The (010) surface of HfNb2Sn (P21/m, #11) (t_film = 3.6 Å) was studied in HSE12s (remark: doubtful: it includes the strain energy of another functional's geometry), where its surface energy per unit area equals 2.08 J m-2.
Within r2SCAN+SOC, the (10-10) surface of Sc6RuGa2 (P-62m, #189) (t_film = 19.8 Å) (remark: doubtful: it includes the strain energy of another functional's geometry) is found to have a surface energy per unit area of 1.35 J m-2.
Within r2SCAN+SOC, the (110) surface of SrMg4 (I4/m, #87) (t_film = 20.3 Å) (remark: doubtful: it includes the strain energy of another functional's geometry) is found to have a surface energy per unit area of 0.69 J m-2.
Within r2SCAN+D3(BJ)-ATM, the (100) surface of Nb3W3Mo2 (Immm) (9.0 Å film) is found to have a surface energy per unit area of 3.20 J m-2.
Within LDA, the (110) surface of Mg5ZnO6 (P-4m2, #115) (t_film = 7.9 Å) (remark: doubtful: it includes the strain energy of another functional's geometry) is found to have a surface energy per unit area of 1.20 J m-2.
The (11-20) surface of Ag3Cu2Al3 (R3m, #160) (t_film = 4.2 Å) was studied in EAM (force field), where its surface energy per unit area equals 1.24 J m-2.
Within HISS, the (11-20) surface of CsAgTeCl6 (P312, #149) (t_film = 10.4 Å) (remark: doubtful: it includes the strain energy of another functional's geometry) is found to have a surface energy per unit area of 0.12 J m-2.
Within optB88-vdW, the (10-10) surface of MgLaPd2 (R-3m) (7.8 Å film) (remark: doubtful: it includes the strain energy of another functional's geometry) is found to have a surface energy per unit area of 1.28 J m-2.
Within r2SCAN, the (100) surface of Ta3W3Mo2 (Immm, #71) (t_film = 8.0 Å) is found to have a surface energy per unit area of 3.81 J m-2.
Within LDA, the (11-20) surface of HgGeS (P3m1, #156) (t_film = 8.9 Å) (remark: doubtful: it includes the strain energy of another functional's geometry) is found to have a surface energy per unit area of 0.22 J m-2.
Within r2SCAN+D3(BJ), the (010) surface of Ca3Zn2Ge4 (C2/m, #12) (t_film = 4.2 Å) is found to have a surface energy per unit area of 1.11 J m-2.
The (010) surface of Pt5Sn (Cmmm) (11.9 Å film) was studied in r2SCAN+SOC, where its surface energy per unit area equals 1.91 J m-2.
Within vdW-DF2, the (010) surface of Y3FeAg (P21/m, #11) (t_film = 7.6 Å) (remark: doubtful: it includes the strain energy of another functional's geometry) is found to have a surface energy per unit area of 0.97 J m-2.
The (100) surface of Ba8La (I4/mmm, #139) (t_film = 6.3 Å) was studied in WC (remark: doubtful: it includes the strain energy of another functional's geometry), where its surface energy per unit area equals 0.62 J m-2.
Within PET-OMAD-S (machine-learned potential), the (100) surface of Zr6C2N (P42/mnm, #136) (t_film = 10.8 Å) is found to have a surface energy per unit area of 2.18 J m-2.
Within HSE06, the (010) surface of Sc7Ge2Te2 (Imm2, #44) (t_film = 13.7 Å) (remark: doubtful: it includes the strain energy of another functional's geometry) is found to have a surface energy per unit area of 1.45 J m-2.
Within PBEsol, the (010) surface of Y2CoMnO6 (P21/c, #14) (t_film = 8.3 Å) (remark: doubtful) is found to have a surface energy per unit area of 1.28 J m-2.
The (100) surface of NiCu2Si (I-4m2, #119) (t_film = 3.6 Å) was studied in r2SCAN+rVV10, where its surface energy per unit area equals 1.83 J m-2.
Within PBEsol, the (100) surface of MgLaIrGe2 (I-4m2, #119) (t_film = 10.4 Å) is found to have a surface energy per unit area of 1.39 J m-2.
Within HSE06, the (101) surface of Ba2CaCu2ZnO6 (P4/mmm, #123) (t_film = 7.3 Å) (remark: doubtful: it includes the strain energy of another functional's geometry) is found to have a surface energy per unit area of 0.55 J m-2.
The (010) surface of In2AlF6 (C2/m, #12) (t_film = 10.8 Å) was studied in LDA (remark: doubtful: it includes the strain energy of another functional's geometry), where its surface energy per unit area equals 0.35 J m-2.
Within PET-OMat-S (machine-learned potential), the (100) surface of AgTeI (C2/m, #12) (t_film = 10.9 Å) is found to have a surface energy per unit area of 0.05 J m-2.
Within LDA, the (110) surface of Y3Rh2In (P4/mmm) (9.5 Å film) (remark: doubtful: it includes the strain energy of another functional's geometry) is found to have a surface energy per unit area of 1.30 J m-2.
Within PBEsol, the (100) surface of Ti8Si (I4/mmm, #139) (t_film = 17.2 Å) is found to have a surface energy per unit area of 2.15 J m-2.
The (001) surface of Ni3Ge4 (C2/m, #12) (t_film = 14.0 Å) was studied in r2SCAN, where its surface energy per unit area equals 1.27 J m-2.
The (101) surface of Sc5Au4In (P4/mmm, #123) (t_film = 13.2 Å) was studied in PBEsol, where its surface energy per unit area equals 1.55 J m-2.
Within PBEsol, the (110) surface of Sr5Ca2 (C2/m, #12) (t_film = 10.6 Å) is found to have a surface energy per unit area of 0.50 J m-2.
Within SevenNet-l3i5 (machine-learned potential), the (100) surface of HfCoSi (P4/nmm, #129) (t_film = 7.4 Å) is found to have a surface energy per unit area of 2.09 J m-2.
The (110) surface of Y2Pd2Cu3 (C2/m, #12) (t_film = 7.7 Å) was studied in rev-vdW-DF2 (remark: doubtful: it includes the strain energy of another functional's geometry), where its surface energy per unit area equals 1.61 J m-2.
The (100) surface of RbKMgH4 (I4mm, #107) (t_film = 8.1 Å) was studied in r2SCAN+rVV10, where its surface energy per unit area equals 0.43 J m-2.
The (110) surface of ordered Ta0.5Nb0.5W (P4/mmm, #123) (t_film = 6.8 Å) was studied in r2SCAN, where its surface energy per unit area equals 3.08 J m-2.
Within SCAN+rVV10, the (11-20) surface of PtNi2Si4 (R-3m, #166) (t_film = 3.7 Å) (remark: doubtful: it includes the strain energy of another functional's geometry) is found to have a surface energy per unit area of 1.82 J m-2.